Calculated properties

Zr2TaNb2N5 (zirconium tantalum niobium nitride) in No. 44, uniaxially strained by +3% along [100] by SevenNet-l3i5 (machine-learned potential) → V/N 11.5 Å^3/atom
ZrWO5 (zirconium tungsten oxide) in No. 107, at 15 GPa by MACE-MPA-0 (machine-learned potential) → V/N 16.5 Å^3/atom